Computed values

We ran PBE on RuFe5Pt2 (space group Cmmm) and found that its net spin moment is 1.6 μB/atom.
In the lab, Ni (Fm-3m) shows a saturation moment per atom of 0.616 μB (near 0 K). When Ni (nickel) (space group I4/mmm) is calculated with WC, the net spin moment is 0.6 μB/atom.